r2SCAN gives Cd4O3S (#121) a net spin moment of 0.00 μB per atom.
Boltzmann equation in r²SCAN predicts that Sc3AlO6 (R-3) has a proportion of κ_L due to wave-like phonon tunnelling at 300 K (Boltzmann equation, r2SCAN) of 4.52 %, an anisotropy factor κ_lat(max)/κ_lat(min) at T = 300 K from the BTE with the r2SCAN meta-GGA of 1.15, a lattice thermal conductivity along the least conductive direction at 300 K (r2SCAN) of 15.67 W/(m·K), a mean relative phonon linewidth at 300 K (BTE, r2SCAN) of 1.13 % and an average lattice thermal conductivity at 300 K from the Boltzmann transport equation with r2SCAN of 17.20 W/(m·K).
r2SCAN gives NbCsN2 (#227) a calculated density of 4.79 g/cm³ and a signed distance to the hull of all other phases (positive above) of 7 meV per atom.
HSE06 predicts that HfTeO5 (#15) has a ΔE_f of -2.04 eV per atom.
r²SCAN+U gives V2FeAgO7 (#2) a net spin moment of 0.00 μB per atom.
r²SCANh predicts that TaRbS5 (#14) (remark: without LO-TO splitting) has a highest phonon wavenumber at q = 0 (without LO–TO splitting) of 534 cm^-1.
r2SCAN predicts that GaTi3C2 (#194) has a ΔE_f of -0.93 eV per atom.
HSE06 gives FeLaTeO6 (#163) a calculated min. direct gap of 3.85 eV and a calculated fundamental gap including spin–orbit effects of 3.78 eV.
r2SCAN gives HgTh3C (#221) a volume of 26.1 Å³ per atom.
phonons alone in r²SCAN, at 300 K gives Nb2TaB4 (#71) an electron mean free path λ at 300 K (r2SCAN) of 11.3 nm.
HSEsol gives SnMoO4 (I41md) a static dielectric constant κ of 19.0.
HSE06+D3 predicts that 1T-SnSe2 has a net spin moment of 0.00 μB per atom.
LDA predicts that Bi4Te2Se (R-3m) has a ΔE_f of -0.20 eV per atom.
Ziman's formula (on r²SCAN's electron-phonon coupling, with PBEsol's spin-orbit correction) gives Hg2Mg (#139) a temperature coefficient of the phonon-limited resistivity at 300 K (r2SCAN, with any spin-orbit correction) of 0.339 % per K.
r2SCAN gives ordered ScIn0.5Al0.5 (#123) a ΔE_f of -0.51 eV per atom.
r2SCAN predicts that Rh12Ba2Sb7 (#174) has a volume of 19.0 Å³ per atom.
r2SCAN gives RuInCa2O6 (#12) a frequency of the lowest-lying optic mode at the zone centre of 88 cm^-1.
Boltzmann equation in r²SCAN+U, with Ba's mass set to 40 predicts that Ba2NiWO6 (Fm-3m) (temperature: 300, grain: 20, mass of: Ba, mass: 40.0) (remark: without scattering by spins) has an average lattice thermal conductivity at 300 K (BTE, r2SCAN+U) with the atomic mass of one element changed of 7.37 W/(m·K), a κ_L along the highest-κ_L direction with one element's mass modified (BTE, r²SCAN+U, 300 K) of 7.37 W/(m·K), a κ_lat along the lowest-conductivity axis (T = 300 K, BTE, r²SCAN+U, mass of one atomic species changed) of 7.37 W/(m·K), a ratio of κ_ph in the most conductive direction to that in the least conductive at 300 K with one element assigned a different mass (BTE, r2SCAN with Hubbard U) of 1.00, a r2SCAN+U BTE mean phonon thermal conductivity κ_ph at 300 K with no isotope disorder and the mass of one element substituted of 7.44 W/(m·K) and an a-axis lattice thermal conductivity at 300 K (BTE, r2SCAN+U, atomic mass of one element modified) of 7.37 W/(m·K).
r2SCAN predicts that CdCaSi2P4 (#5) has a calculated density of 3.20 g/cm³ and a cohesive energy of the solid of 3.74 eV per atom.
r²SCAN, for the best-conducting or the mean polarisation predicts that Ta3GaN4 (#221) (remark: above a zero of ε1 at 3.75 eV that is too damped to count) has a lowest plasmon energy for the electric field along the most conductive direction or averaged over directions of 16.60 eV.
a fit to the RPA's screening (on r²SCAN's bands) predicts that Cu2BaO2 (#141) has a range-separation parameter μ of 1.32 Å⁻¹.
AMSET (on r²SCAN's bands) gives SnAl2Cl8 (#15) a photodiode electron mobility μ_n of 0.3 cm2/V·s and a hole mobility in the photodiode of 0.3 cm2/V·s.
r2SCAN gives Ti2CoS4 (#12) a bulk modulus of 83 GPa.
r2SCAN gives Pd3Ni8As4 (#225) a shear modulus G of 63 GPa and an E of 170 GPa.